Computed values

| crystal | space group | system | functional | remark | result |
|---|---|---|---|---|---|
| ordered InP0.125As0.875 | Cm | In-site Fe (FeIn) (site 5 of 8), 1 in 16 | r²SCAN | - | substitutional energy 1.5 eV |
| Ba2Hf3O8 | C2/m | - | r²SCAN | - | V/N 16 Å³ per atom |
| Ca8Mg2In(100) surface | Imm2 | 8.2 Å film | HSE | - | computed band gap 0.0 eV |
| KNaLaTaO5 | P4/nmm | Mo substituting for Ta, 1 in 4 | r²SCAN0 | doubtful | computed largest spacing between adjacent energy levels near the Fermi level 3.523 eV |